DFT results

Cu$_{3}$PdZn [C2/m] by r²SCAN => ħω_p (intraband, unscreened) 7.57 eV, lowest of the three principal unscreened plasma energies 6.88 eV, position of the lowest plasmon resonance 11.95 eV, −ε$_{1}$/ε$_{2}$ at 633 nm 1.3, solar absorptance at zero transmittance 23 %, visible light transmission (VLT) through a 10 nm film 37 %
NbV2W [Fm-3m] by r²SCAN => ħω_p (intraband, unscreened) 7.85 eV, position of the lowest plasmon resonance 11.08 eV, solar absorptance at zero transmittance 35 %, visible light transmission (VLT) through a 10 nm film 16 %, ⟨ε$_{2}$^inter⟩ (800–2500 nm) 16
Pt2Ag8Au [C2/m] by r²SCAN => ħω_p (intraband, unscreened) 6.14 eV, lowest of the three principal unscreened plasma energies 6.02 eV, −ε$_{1}$/ε$_{2}$ at 633 nm 0.88, solar absorptance at zero transmittance 28 %, visible light transmission (VLT) through a 10 nm film 35 %, spectral width of the indefinite-permittivity range 0.00 eV
KPt$_{5}$ [P6/mmm] by r²SCAN => ħω_p (intraband, unscreened) 4.98 eV, lowest of the three principal unscreened plasma energies 4.68 eV, position of the lowest plasmon resonance 21.55 eV, −ε$_{1}$/ε$_{2}$ at 633 nm 0.57, solar absorptance at zero transmittance 31 %, visible light transmission (VLT) through a 10 nm film 22 %
AuZn$_{3}$ [Pm$\bar{3}$n] by r²SCAN => ħω_p (intraband, unscreened) 4.73 eV, position of the lowest plasmon resonance 12.38 eV, −ε$_{1}$/ε$_{2}$ at 633 nm 0.18, solar absorptance at zero transmittance 31 %, visible light transmission (VLT) through a 10 nm film 11 %, ⟨ε$_{2}$^inter⟩ (800–2500 nm) 44
InPd$_{6}$Sr$_{2}$ [C2/m] by r²SCAN => ħω_p (intraband, unscreened) 3.33 eV, lowest of the three principal unscreened plasma energies 3.08 eV, −ε$_{1}$/ε$_{2}$ at 633 nm 0.17, solar absorptance at zero transmittance 43 %, visible light transmission (VLT) through a 10 nm film 29 %, spectral width of the indefinite-permittivity range 0.00 eV
Pd4Pt [I4/m] by r²SCAN => ħω_p (intraband, unscreened) 6.07 eV, −ε$_{1}$/ε$_{2}$ at 633 nm 0.98, solar absorptance at zero transmittance 23 %, visible light transmission (VLT) through a 10 nm film 21 %, spectral width of the indefinite-permittivity range 0.00 eV, ⟨ε$_{2}$^inter⟩ (800–2500 nm) 49
Ge$_{4}$IrLa$_{2}$Pd$_{3}$ [P$\bar{4}$m2] by r²SCAN => ħω_p (intraband, unscreened) 3.98 eV, lowest of the three principal unscreened plasma energies 1.62 eV, position of the lowest plasmon resonance 13.32 eV, −ε$_{1}$/ε$_{2}$ at 633 nm 0.29, solar absorptance at zero transmittance 42 %, visible light transmission (VLT) through a 10 nm film 35 %
ordered Sn$_{2.5}$Ge$_{0.5}$Sb$_{2}$ [I4/mmm] by r2SCAN+rVV10 => ħω_p (intraband, unscreened) 7.95 eV, position of the lowest plasmon resonance 14.83 eV, −ε$_{1}$/ε$_{2}$ at 633 nm 1.6, solar absorptance at zero transmittance 14 %, visible light transmission (VLT) through a 10 nm film 14 %, spectral width of the indefinite-permittivity range 0.00 eV
Ga$_{4}$Sn$_{2}$Sr$_{3}$ [C2/m] by r²SCAN => ħω_p (intraband, unscreened) 2.78 eV, lowest of the three principal unscreened plasma energies 2.42 eV, position of the lowest plasmon resonance 11.86 eV, solar absorptance at zero transmittance 55 %, visible light transmission (VLT) through a 10 nm film 21 %, spectral width of the indefinite-permittivity range 0.00 eV
AlAu$_{7}$ [Fm$\bar{3}$m] by r²SCAN => ħω_p (intraband, unscreened) 7.24 eV, −ε$_{1}$/ε$_{2}$ at 633 nm 1.4, solar absorptance at zero transmittance 25 %, visible light transmission (VLT) through a 10 nm film 44 %, ⟨ε$_{2}$^inter⟩ (800–2500 nm) 29
Au$_{2}$Ga$_{2}$LaY [P$\bar{3}$m1] by r²SCAN => ħω_p (intraband, unscreened) 3.74 eV, lowest of the three principal unscreened plasma energies 3.57 eV, position of the lowest plasmon resonance 12.54 eV, −ε$_{1}$/ε$_{2}$ at 633 nm 0.11, solar absorptance at zero transmittance 46 %, visible light transmission (VLT) through a 10 nm film 32 %
AgSi$_{2}$Sr$_{2}$ [C2/m] by r²SCAN => ħω_p (intraband, unscreened) 2.45 eV, lowest of the three principal unscreened plasma energies 1.66 eV, position of the lowest plasmon resonance 12.45 eV, solar absorptance at zero transmittance 59 %, visible light transmission (VLT) through a 10 nm film 36 %, spectral width of the indefinite-permittivity range 0.07 eV
InZr4C2P [P-6m2] by r²SCAN => ħω_p (intraband, unscreened) 3.76 eV, lowest of the three principal unscreened plasma energies 1.45 eV, position of the lowest plasmon resonance 16.53 eV, solar absorptance at zero transmittance 50 %, visible light transmission (VLT) through a 10 nm film 29 %, spectral width of the indefinite-permittivity range 0.00 eV
CaGe$_{2}$Pd$_{4}$Sr [P$\bar{6}$m2] by r²SCAN => ħω_p (intraband, unscreened) 5.72 eV, lowest of the three principal unscreened plasma energies 2.55 eV, position of the lowest plasmon resonance 12.06 eV, −ε$_{1}$/ε$_{2}$ at 633 nm 0.81, solar absorptance at zero transmittance 37 %, visible light transmission (VLT) through a 10 nm film 52 %
Al$_{6}$CaPt$_{3}$ [P2$_{1}$/m] by r²SCAN => ħω_p (intraband, unscreened) 4.03 eV, lowest of the three principal unscreened plasma energies 2.97 eV, position of the lowest plasmon resonance 16.13 eV, −ε$_{1}$/ε$_{2}$ at 633 nm 0.10, solar absorptance at zero transmittance 43 %, visible light transmission (VLT) through a 10 nm film 34 %